DFT results

With WC, we obtain for PdAl6Ge2 in P31m a DOS near EF (about ±0.4 eV) of 0.326 states/eV per atom.

Calculations on the (110) surface of Pb2Sn2S3Se in P4mm (14.7 Å film) with DFT (LDA) yield a valence band maximum below the vacuum level of 4.45 eV.

Calculations on In8Te2Se3S3 in Pm with evGW0@r2SCAN yield a calculated maximum bandgap in the neighbourhood of the Fermi energy of 1.329 eV and a calculated gap between the highest occupied and lowest unoccupied levels of 1.329 eV.

Calculations on the (010) surface of BaAgSbSe3 in P21/m (12.7 Å thick layer) with DFT (r2SCAN) yield a valence band maximum below the vacuum level of 4.70 eV.